Simulation summary

DFT (r2SCAN) gives Mo interstitial in a-Zr2Al2O7 (total charge +4, EF halfway between the band edges, sample mean over cells with the metal at each cell's lowest-energy site) (remark: not checked against measurements; a learned potential made the glass) a solution energy referenced to bulk Mo of 0.87 eV. transition-state theory with Eckart tunneling on ωB97M-V//ωB97X-D3(BJ) predicts that the gas-phase oxidative addition WCp2 + CH3OH → WH(CH3O)Cp2 (remark: this method missed its lab check on rates; needs a change of spin, so may be far slower; another path, which needs no crossing of spins, may set the rate; may be far slower at low pressure; strong spin-orbit coupling is left out) has a log₁₀ k∞ at 100 °C (singlet PES, k∞ in cm³ molec⁻¹ s⁻¹) of -18.7, a log₁₀ k∞ at 200 °C (singlet PES, k∞ in cm³ molec⁻¹ s⁻¹) of -17.9, a log₁₀ k∞ at 300 °C (singlet PES, k∞ in cm³ molec⁻¹ s⁻¹) of -17.3 and a log₁₀ k∞ at 400 °C (singlet PES, k∞ in cm³ molec⁻¹ s⁻¹) of -16.9.